| Formula | Space group | Case | Method | Remark | Result |
|---|---|---|---|---|---|
| Cl₆KTc | R3̄m, #166 | - | PBEsol | - | mean density of states in a window of roughly ±0.2 eV centred on E_F 1.301 states/eV per atom; Hill-averaged shear modulus G_H 4.11 GPa; Young's modulus (Voigt–Reuss–Hill average) 11.34 GPa; elastic stiffness c11 18.51 GPa; elastic stiffness c12 14.73 GPa; elastic stiffness c13 11.01 GPa |
| AlMg₂Y₃ | P3̄m1, #164 | on the lattice of Mg2Y3In | MGGAC | - | mean density of states in a window of roughly ±0.2 eV centred on E_F 0.703 states/eV per atom |
| silicon carbide (SiC) | P4̄m2, #115 | +1% biaxial strain in the (001) plane, other dimensions held | r²SCAN | - | mean density of states in a window of roughly ±0.2 eV centred on E_F 0.254 states/eV per atom; strain energy 2.242 meV atom⁻¹; mean biaxial stress (tension positive) 3.251 GPa |
| titanium (Ti) | P6/mmm, #191 | +0.5% uniaxial strain along [0001] | r²SCAN | doubtful: the average over energy may be far from the value at the Fermi level itself, and can even change the other way | mean density of states in a window of roughly ±0.2 eV centred on E_F 0.846 states/eV per atom |
| In₅Pd | P4/mmm, #123 | +1.5% uniaxial strain along [110], other dimensions held | r2SCAN+rVV10 | - | mean density of states in a window of roughly ±0.2 eV centred on E_F 0.358 states/eV per atom; strain energy 1.474 meV atom⁻¹; uniaxial stress (tension positive) 1.210 GPa |
| Ni₃Ta | Pmmn, #59 | -1.5% biaxial strain in the (001) plane, other dimensions held | PBEsol | - | mean density of states in a window of roughly ±0.2 eV centred on E_F 0.591 states/eV per atom; strain energy 9.984 meV atom⁻¹; mean biaxial stress (tension positive) -9.085 GPa |
| Ni3In | P63/mmc | at 4 GPa | HSE06 | - | mean density of states in a window of roughly ±0.2 eV centred on E_F 0.366 states/eV per atom; spin polarisation of the electronic states near the Fermi level -30.35 %; maximum atom-resolved spin moment 0.650 μB |
| MoPSb | Cmc2₁, #36 | -1.6% biaxial strain in the (100) plane | LDA | - | mean density of states in a window of roughly ±0.2 eV centred on E_F 0.249 states/eV per atom |
| CuPt₂Ta | P4/mmm, #123 | - | r²SCAN | - | mean density of states in a window of roughly ±0.2 eV centred on E_F 0.541 states/eV per atom; mean magnitude of the group velocity on the Fermi surface 5.329 10⁵ m/s |
| Au₂F₅Pd | C2/m, #12 | - | OFR2 | doubtful | mean density of states in a window of roughly ±0.2 eV centred on E_F 0.306 states/eV per atom |
| Ag₅NiPt₄ | Pmmm, #47 | - | HSEsol | - | mean density of states in a window of roughly ±0.2 eV centred on E_F 0.296 states/eV per atom; spin polarisation of the electronic states near the Fermi level -1.82 %; maximum atom-resolved spin moment 0.963 μB |
| delta-tungsten mononitride | - | +4.5% uniaxial strain along [0001] | r²SCAN | - | mean density of states in a window of roughly ±0.2 eV centred on E_F 0.527 states/eV per atom; mean magnitude of the group velocity on the Fermi surface 7.140 10⁵ m/s; strain energy 30.99 meV atom⁻¹; uniaxial stress (tension positive) 23.31 GPa |